Calculated properties

crystal; symmetry; functional; volume per atom [Å³ per atom]
Os4Tc4CN; P-6m2, hexagonal; DFT-PBEsol; 12.2
PbNiO3; R-3; r2SCAN+U; 12.0